Simulation summary

Si, Ti$_\text{i}$ defect, charge +1, 3 unpaired electrons, no free-carrier scattering, 1e20 defects/cm³ / r2SCAN + T-matrix and Boltzmann transport (remark: this method missed its lab check on dopants that give free carriers; leaves out scattering by the defect's spin or reorientation) / κ$_L$ (300 K, massless defect, IFC perturbation only) 115 W/m-K
C in Fd-3m, Zn on C's site, charge -2, no free-carrier scattering, 1e20 defects/cm³ / HSE06 (partly with r2SCAN force constants) + T-matrix and Boltzmann transport (remark: the same calculation in r2SCAN missed its lab check on dopants that give free carriers; from a small supercell, whose images affect the defect strongly) / lattice thermal conductivity at 300 K with a boundary scattering length of 20 nm 63.3 W/m-K / lattice thermal conductivity at 300 K with a boundary scattering length of 100 nm 169 W/m-K / lattice thermal conductivity at 300 K with a boundary scattering length of 1000 nm 319 W/m-K